Simulation summary

- amorphous Ga-Zn mixed oxide with a molar Ga-to-Zn ratio of 1:1, Zn atom (bonded to 4 O; 3.04 Å from the defect) at an O vacancy holding one H (charge -1; as H on metal; the missing O was bonded to 2 Ga and 1 Zn; nearest metals Ga at 1.7 Å, Ga at 2.0 Å, Zn at 2.2 Å, Ga at 3.6 Å and Ga at 3.6 Å): r²SCAN (remark: not checked against measurements; a learned potential made the glass; metals trap two of the electrons; without the cell's charged background, about 0.2 eV higher per unit of positive charge; with the core hole its sign may differ) initial-state ΔBE(Zn 1s) vs. the Zn mean in the defect-free film -0.35 eV, initial-state chemical shift of the Zn 1s XPS binding energy from the same atom's defect-free value -0.09 eV
- IrSi [Pnma], Zr migration by the vacancy mechanism, on Ir's site, paired with a vacancy of Ir, axes b < a < c: r²SCAN (remark: this method missed its lab check; may not be converged with the cell's size) Ea for diffusion at constant cv 1.94 eV
- corundum (Al2O3), Cl incorporated on the O sublattice next to C incorporated on the Al sublattice, charge 0: r²SCAN (remark: such values missed their lab check, which had only other elements) Al 2p initial-state CLS (binding-energy scale, perfect-crystal reference) of one atom at a distance of 4.1 Å from the defect centre -0.49 eV, Al 2p initial-state CLS (binding-energy scale, perfect-crystal reference) of one atom at a distance of 4.2 Å from the defect centre -0.48 eV
- tetragonal P42/nmc ZrO2 co-doped with Sc on 3.12% of cation sites and Cl on 1.56% of anion sites, stress-free, one quasi-random Zr31ScO63Cl cell: DFT-LDA (remark: not checked against measurements) calculated bandgap (counting any defect levels) 3.8 eV
- amorphous In-Ga oxide (In:Ga = 1:5), Ga atom (bonded to 4 O; 3.62 Å from the defect) at interstitial H (charge -1; as a hydroxyl; nearest metals Ga at 2.3 Å, Ga at 2.8 Å, Ga at 2.8 Å, Ga at 2.8 Å and Ga at 3.2 Å): HSE06 on r²SCAN geometries (remark: such values missed their lab check; a learned potential made the glass; the structure isn't a minimum in HSE06; metals trap two of the electrons, and in HSE06 such forms are almost never as stable as charge +1; the sign means little, as η is near 1) quadrupole interaction constant C_Q of the ⁷¹Ga nucleus 26.9 MHz
- single Ru adatom at a close-packed step on vicinal Au(100): transition-state theory on RPBE with r²SCAN+rVV10's prefactor (remark: the same calculation in r2SCAN+rVV10 missed its lab check on barriers; the adatom is metastable, as it's lower once it enters or rearranges the surface) k_terrace per path for hopping (T = 25 °C) 7.3e-06 s⁻¹, k_terrace per path for hopping (T = 100 °C) 0.027 s⁻¹, k_terrace per path for hopping (T = 250 °C) 310 s⁻¹, k_terrace per path for hopping (T = 400 °C) 56000 s⁻¹
- CH3CH2OH adsorbed on Ir(111) precovered with 3.1 acac per nm², 1.61 nm² cell, acac: acetylacetonate: RPBE//rev-vdW-DF2 (remark: the same calculation in rev-vdW-DF2 missed its lab check on clean surfaces; the layer has a lower arrangement that the search missed; the search may have missed a lower arrangement of the layer) binding energy to the surface (negative if bound) 1.14 eV
- InAlP2 in the P-4m2 structure with 12.5% Ge occupancy of the Al sublattice (1.4×10²¹ cm⁻³), ordered alloy, periodic array of neutral dopants, at the undoped r2SCAN lattice, no spin-orbit coupling: LAK on r²SCAN geometries (remark: not checked against measurements) calculated center of gravity of the majority-spin in-gap impurity band relative to the valence-band maximum 1.77 eV, calculated in-gap impurity band minimum above the VBM (majority spin) 1.47 eV, calculated upper edge of the majority-spin impurity band in the gap, measured from the valence band maximum 1.88 eV, fractional occupation of the majority-spin impurity band in the band gap 99 %, Ge contribution to the majority-spin impurity band in the band gap 29 %, fraction of the majority-spin in-gap impurity band localized on the nearest neighbors of Ge 45 %
- galena (PbS), As incorporated on the Pb sublattice, in the growth that favours it most, with chemical potentials relative to the elements of 0 eV for As and -1 eV for Pb: r²SCAN+rVV10 with HSE06 band edges + a hydrogenic model with r²SCAN's band mass (remark: not checked against measurements) defect formation energy ΔHD,q (q = 0, EF = EV) 1.08 eV
- MoO2Cl2* → MoOCl2* + O* on Mo(110) precovered with 7.1 CO/nm², 1.12 nm² cell: optB88-vdW//rev-vdW-DF2 (remark: the same calculation in rev-vdW-DF2 missed its lab check on clean surfaces' barriers; it may split as it lands) activation energy from the adsorbed reactant 0.32 eV
- ligand-exchange reaction SiH2(CH3)(N(CH3)2) + Al(CH3)3 → SiH(CH3)2(N(CH3)2) + AlH(CH3)2 in the gas phase: PBE0-D3(BJ)//ωB97X-D3(BJ) (remark: not checked against measurements) ΔH‡ (298 K, singlet path, vs. separated reactants) 36.4 kJ mol⁻¹
- zincblende GeSi, Co incorporated on the Si sublattice: r²SCAN with HSE06 band edges (remark: unreliable, as a larger cell changes the relaxation energy greatly; this method missed its lab check on levels) reorganisation energy λ for electron capture by a centre of charge 0 0.15 eV